First-principles data

compound; system; method; remark; E_a,app (from the gas-phase reactant) [eV]
reaction N2H4* → 2 NH2* on Ru(0001) precovered with 1.9 (MeCp) per nm²; simulation cell of 1.59 nm² in the surface plane; optB88-vdW//rev-vdW-DF2; "the same calculation in rev-vdW-DF2 missed its lab check on clean surfaces' barriers; any barrier to entering the layer is left out"; -0.85
HCHO* → CH2* + O* on Mo(110) already carrying 1.8 × 10¹⁴ CH2CHCHCH2/cm²; simulation cell of 1.12 nm² in the surface plane; optB88-vdW//rev-vdW-DF2; "the same calculation in rev-vdW-DF2 missed its lab check on clean surfaces' barriers; the layer has a lower arrangement that the search missed; any barrier to entering the layer is left out"; -1.94
CO* elimination from Rh(acac)(CO)2* to Rh(acac)(CO)* on Rh(211) precovered by 7.9 O per nm²; 1.78 nm² cell, acac: acetylacetonate; rev-vdW-DF2; this method missed its lab check on clean surfaces' barriers; -0.69
the reaction Ir(CH2CHCH2)3* → Ir(CH2CHCH2)2(CH2CHCH)* + H* on Ir(111) precovered with 1.9 CH2CHCH2 per nm²; 1.61 nm² cell; r2SCAN+rVV10//rev-vdW-DF2; "the same calculation in rev-vdW-DF2 missed its lab check on clean surfaces' barriers; any barrier to entering the layer is left out"; -0.63
reaction Al(CH3CH(CH2)CH3)2(EtCp)* → Al(CH3CH(CH2)CH3)(EtCp)* + CH3CH(CH2)CH3* on Al/Ru-terminated RuAl(110); -; optB88-vdW//rev-vdW-DF2; the same calculation in rev-vdW-DF2 missed its lab check; -3.08
formation of Al(CH3)2* and Cl* from Al(CH3)2Cl* on the Al/Ni-terminated NiAl(110) slab with CO preadsorbed at a surface density of 8.5 nm⁻²; simulation cell of 0.94 nm² in the surface plane; r2SCAN+rVV10//rev-vdW-DF2; "the same calculation in rev-vdW-DF2 missed its lab check on clean surfaces' barriers; the saddle has no imaginary mode on a rigid slab; any barrier to entering the layer is left out"; -0.23